Calculated properties

a-InGaZnO4 obtained at a quenching rate of 270 K ps⁻¹, O atom (bonded to 3 In and 2 Ga; to 3 In and 1 Ga without the defect; 2.82 Å from the defect) at an O vacancy (charge +2; the missing O was bonded to 3 In and 1 Ga; nearest metals In at 2.2 Å, In at 2.3 Å, Ga at 2.3 Å, In at 2.7 Å and In at 3.4 Å)
functional: DFT-r2SCAN
remark: such values missed their lab check; a learned potential made the glass; the structure isn't a minimum in HSE06
quadrupole coupling C_Q of ¹⁷O: 3.09 MHz
field-gradient asymmetry η: 0.44